| Formula | Space group | Case | Theory | Remark | Result |
|---|---|---|---|---|---|
| β-Si₃N₄(0001) (NH₂: 6.0 nm⁻², NH: 6.0 nm⁻²) | - | band of the rock of CH3 bonded to N (the higher in wavenumber of 2 such; 3 modes per cell) at the reacting site after the step N-H* + Hf(NMe2)4 → N-Hf(NMe2)3* + HNMe2, slab model with a cell area of 1.5 nm² | DFT-PBEsol | not checked against measurements; the product may have lower forms; rough, from few k-points | per-cell infrared absorption intensity summed over x and y in the surface plane 160 km/mol |
| W | Im3̄m | randomly distributed substitutional I on W sites, 6.0 defects per 100 lattice sites | DFT-PBEsol | - | typical nearest-neighbour I–I separation 3.37 Å; typical separation of I from its nearest W neighbour 2.71 Å; typical nearest-neighbour W–W separation 2.69 Å |
| hydroxylated hexagonal La₂O₃(0001) (10.0 OH nm⁻²) | - | reaction O-H* + O-AlMe(OiPr)* → (O)2Al(OiPr)* + CH4 (later ligand exchange; following O-H* + AlMe2(OiPr) → O-AlMe(OiPr)* + CH4; the grafted Al is bonded to one O and one OH of the surface), 1.20 nm² simulation cell | transition-state theory on rev-vdW-DF2//r²SCAN+rVV10 | r2SCAN+rVV10 missed its lab check on barriers; may be largely strain | lg(k/s⁻¹) at 100 °C -4.6; lg(k/s⁻¹) at 200 °C -0.9; lg(k/s⁻¹) at 300 °C 1.5; lg(k/s⁻¹) at 400 °C 3.2 |
| elementary step COH* + * → CO* + H* on Rh(100) | - | - | RPBE//rev-vdW-DF2 | - | intrinsic activation energy of the surface step, from the adsorbed reactant 1.01 eV |
| reactant complex of the gas-phase abstraction Rh(EtCp)(chd) + CH3 → Rh(cyclo[C(CHCH3)CHCHCHCH])(chd) + CH4 | - | doublet; chd: 1,3-cyclohexadiene | ωB97X-D3(BJ) | - | ΔS(298 K, 1 bar) relative to separated reactants -107.9 J/(mol K); sum of Hirshfeld charges on the atoms of the first reactant 0.00 e; N_α − N_β on the first reactant fragment 0.03 |
| ferroelectric orthorhombic HfO₂ | - | W(Hf), net magnetization 1 μB (q = -3), 0 μB (q = -4) | DFT-r2SCAN | such barriers missed their lab check, and real ones can be far lower | electron capture barrier E_b (classical, CCD, initial charge state q = -3) 0.17 eV; Marcus-theory energy barrier to electron capture, initial charge -3 0.11 eV |
| PbZr₀.₅Ti₀.₅O₃(001) thin-film capacitor (polar tetragonal P4mm phase) with Co-terminated CoAl(001) electrodes at zero bias (short circuit) | - | 17 cation planes thick, ending in PbO, ordered alloy, CsCl-type CoAl strained to fit the film, abrupt single-domain model, planes counted from the interface that the polarization points away from | r²SCAN+rVV10 | not checked against measurements | mean cation Bader charge q_Bader in cation plane 7 1.40 e; mean cation Bader charge q_Bader in cation plane 8 2.46 e; mean cation Bader charge q_Bader in cation plane 9 1.40 e; mean cation Bader charge q_Bader in cation plane 10 2.46 e; mean cation Bader charge q_Bader in cation plane 11 1.40 e; mean cation Bader charge q_Bader in cation plane 12 2.46 e |
| amorphous In-Ga oxide (In:Ga = 1:5) | - | Ga atom (bonded to 5 O; to 4 O without the defect; 2.48 Å from the defect) at interstitial H (charge -1; as a hydroxyl; nearest metals Ga at 2.4 Å, Ga at 2.5 Å, In at 2.6 Å, Ga at 3.0 Å and Ga at 3.1 Å) | DFT-r2SCAN | such values missed their lab check; a learned potential made the glass; metals trap two of the electrons, and in HSE06 such forms are almost never as stable as charge +1 | gallium-71 quadrupolar coupling C_Q -16.0 MHz; EFG asymmetry parameter η 0.28 |
| Si0.5Ge0.5(100), with OH on each dimer's Si and H on its Ge, on alternate sides of the row | - | Cl atom (bonded to Al; one of 3 alike) of intact adsorbed AlCl3, coverage 0.82 per nm² | r²SCAN ΔSCF on r²SCAN+rVV10 geometries | not checked against measurements; one random arrangement of the alloy | ΔBE(Cl 2p3/2) vs. Cl bonded to Al in AlCl₃(g) -2.59 eV; Cl 2p3/2 BE shift, initial-state part (reference: Cl bonded to Al in gas-phase AlCl₃) -1.04 eV; final-state contribution to the Cl 2p3/2 core-level shift relative to Cl bonded to Al in gas-phase AlCl₃ -1.55 eV |
| F/H-terminated AlN(101̄0) (one F per surface Al, one H per surface N) | - | etch step *Al + *NH + HF(g) + HF(g) → *Al-F + *NH-H + HF(g) (HF splitting its H-F bond over Al and NH, with a second HF as the proton's relay), lateral cell size: 0.93 nm² | r²SCAN+rVV10 | the product has a lower form | length of the newly formed Al–F bond in the product 1.75 Å; length of the newly formed N–H bond in the product 1.04 Å |
| β-Ga₂O₃ | - | V(O)-Sn(Ga) associate, CN(Ga site) = 4 O at 1.84 Å on average, CN(O site) = 3 Ga at 1.91 Å on average, total moment 1 μ_B in the +2 charge state and 0 μ_B in the +1 charge state, using the metastable structure of the +2 charge state | DFT-HSE06 | one charge is never the lowest (negative U); the pair isn't bound at some charges; such values missed their lab check | Franck–Condon relaxation energy in charge state +2 after a vertical transition from charge state +1 0.94 eV; HR factor, q = +2, starting at the q = +1 geometry 32; ħΩ (charge +2, +2/+1 configuration coordinate) 23 meV; Franck–Condon relaxation energy in charge state +1 after a vertical transition from charge state +2 1.04 eV; HR factor, q = +1, starting at the q = +2 geometry 33; ħΩ (charge +1, +2/+1 configuration coordinate) 25 meV |
| Ge(111), with one H on each top Ge atom | - | etch step (*Ge)GeCl3 + HF(g) + H2O(g) → *GeH + GeCl3F(g) + H2O(g) (HF breaking the last Ge-Ge back bond, with H2O as the proton's relay), 1.25 nm² cell | transition-state theory on HSE06-D3(BJ)//r²SCAN+rVV10 with a ωB97M-V cluster correction | r2SCAN+rVV10 missed its lab check on barriers | log10 k (k in s⁻¹, reaction from the adsorbed state, 25 °C) -32.1; log10 k (k in s⁻¹, reaction from the adsorbed state, 250 °C) -13.4; log10 k (k in s⁻¹, reaction from the adsorbed state, 600 °C) -3.4 |
| reaction Mo(CH2CHCH2)Cp(CO)2* → MoCp(CO)2* + CH2CHCH2* on Mo(321) precovered with 1.8 CH2CHCH2 per nm² | - | periodic surface cell of 1.67 square nanometres | harmonic transition-state theory on rev-vdW-DF2 | this method missed its lab check on clean surfaces' barriers; the layer rearranges into a higher form than its reference, and a lower one may exist; an adsorbate's ring lies on the surface, and has nearly left its metal; the barrier may be far too high, as the path may not begin at the reactant's lowest pose; the search may have missed a lower arrangement of the layer; the saddle is mainly another motion than the bond's breaking; may be too fast, as any rise to the separated fragments isn't counted | log10(k_f/s⁻¹) at 200 °C 0.8; log10(k_f/s⁻¹) at 300 °C 3.0; log10(k_f/s⁻¹) at 400 °C 4.6 |
| V₂AlC | P6₃/mmc | Cl at a vacancy trap on the Al sublattice, Al vacancy creation plus Cl insertion beside 3 V, chemical potentials set by Cl₂ gas and pure aluminum | PBEsol on rescaled r²SCAN geometries | not checked against measurements | solution energy E_sol excluding zero-point energy 2.01 eV; impurity solution energy after r2SCAN zero-point correction 2.04 eV |
| unsupported 5-cation-layer Hf₀.₅Zr₀.₅O₂ (111) slab cleaved from the centrosymmetric orthorhombic Pbcn phase | - | indices on the 4.9×5.7×5.2 Å cell, Hf/Zr in alternate planes, in-plane lattice optimized, area normalization to the as-cut cell, no passivation | r²SCAN on r²SCAN+rVV10 geometries | not checked against measurements | ΔE_bulk of the parent phase relative to the m-phase (P21/c) 107.4 meV per cation |
| diamond cubic Si | - | Crᵢ-Zn(Si) associate, most stable geometry for each charge state | DFT-HSE06 | - | relaxation volume in charge state -1 with the Fermi level at the valence band maximum 9.8 Å³; relaxation volume in charge state -1 with the Fermi level at the conduction band minimum 12.6 Å³; change in formation energy per unit tensile biaxial strain in the (001) plane for charge state -1 with the Fermi level at the valence band maximum -75 meV/%; strain derivative of the defect formation energy for uniaxial stress along [110] (tensile strain positive), charge state -1, E_F at the VBM, minimum over defect orientations -41 meV/%; maximum strain derivative of the defect formation energy over orientations, uniaxial tension along [110], charge state -1, Fermi level at the VBM -29 meV/% |